- ligand exchange between [TaO(OH)₄(H₂O)]⁻ and C₆H₆O yielding [Ta(C₆H₅O)(OH)₅]⁻ and H₂O in aqueous solution, ligand, in any protonation state: phenolate: r²SCAN-D4/SMD//B3LYP-D4 with no outer waters (remark: not checked against measurements, and ωB97M-V/SMD's mean absolute error on binding constants is 9.3 log units) log10(Keq) at T = 25 °C 2.0
- O vacancy with added H near the amorphous ZrO₂/amorphous Al₂O₃ interface, 5.2 Å into the amorphous Al2O3 from interface 1: HSE06 (remark: one site in one model; this method missed its lab check) Fermi contact coupling of 27Al at the atom carrying the most spin, charge state 0 702.2 MHz
- gas-phase dissociative electron attachment e⁻ + MgCp(NHtBu) → MgCp + NHtBu⁻: PBE0-D3(BJ)//ωB97X-D3(BJ) (remark: not checked against measurements) thermodynamic threshold energy at 0 K 2.50 eV
- Al(CH3)3 adsorbed on Mo(110) precovered with 6.2 O per nm², 1.12 nm² cell: optB88-vdW//rev-vdW-DF2 (remark: the same calculation in rev-vdW-DF2 missed its lab check on clean surfaces; an adsorbed state may be short-lived) ΔE_ads (negative for stable adsorption) -1.28 eV, coverage-induced change in adsorption energy from the clean surface (positive if weaker) 0.49 eV
- hexagonal GaN (#186), N PKA, wurtzite structure, bonded to 4 Ga, 192-atom cell at 0 K, kicked about 3° off [11-20], 38° from pointing at a bonded neighbour, on a line that passes 0.2 Å from the N atom 3.2 Å ahead, one trajectory after a recoil of 15.7 eV: r²SCAN molecular dynamics kinetic energy of the primary knock-on atom at 293.84 fs 0.20 eV
- a-InGaZnO (In:Ga:Zn = 2:1:1), O atom (bonded to 2 Ga and 2 Zn at 1.87 to 2.31 Å), defect-free, quenched sample 8: LAK on r²SCAN geometries (remark: such values missed their lab check; a learned potential made the glass) C_Q(¹⁷O) -2.86 MHz
- reactant complex (RC) of the protolysis MoBr₄(g) + CH₃OH(g) → Mo(CH₃O)Br₃(g) + HBr(g), triplet: ωB97X-D3(BJ) H–Br distance (bond formed in the reaction) 2.73 Å, Mayer bond order of the new H–Br bond made by the reaction 0.00
- tetragonal (P42/nmc) HfO2 with Ba on 6.25% of the cation sites and Mo on 6.25% of the cation sites, stress-free, one quasi-random Hf28Ba2Mo2O64 cell: r²SCAN+rVV10 (remark: this method missed its lab check; the tetragonal cell is distorted, and is tetragonal only on average) total energy difference with respect to the polar Pca2_1 polymorph -15.4 meV per formula unit